Calculated properties

Formula; Case; Functional; Remark; Vacuum-referenced N 1s core-level binding energy calibrated against one experimental peak [eV]; Binding energy offset of the nitrogen 1s photoemission peak from the substrate's own peak [eV]
clean β-Si₃N₄(101̄0) slab; "surface N atom (bonded to 3 Si; 0.4 Å below the surface's top heavy atom; one of 12 alike)"; HSE06 ΔSCF on r²SCAN+rVV10 geometries; its lab check passed, but had no case like this; 404.02; 0.43